{"compound": "amorphous InGaZnO4 with 6.9 OH per nm²", "system": "surface Ga atom (bonded to 4 O, and to N of the adsorbate; 0.8 Å below the adsorbate-free surface's top heavy atom) beside intact adsorbed Hf(NMe2)4, coverage 0.86 per nm²", "method": "HSE06 ΔSCF on r2SCAN+rVV10 geometries", "remark": "its lab check passed, but had no case like this; one small patch, and a learned potential made the glass; the surface is metastable, as it has a lower form; its calibration, in a metal, may not carry over", "EB(Ga 2p3/2) (adsorbate-free surface E_vac = 0, calibrated to one experimental line) [eV]": 1121.89}